Calculated properties

crystal; space group; theory; abs(m_spin) on Ce (SOC) [μB]; abs(m_spin) on V (SOC) [μB]; net spin moment with SOC [μB per formula unit]
CeTa2VO8; C2/m; r²SCAN+U; 0.80; 1.61; 2.99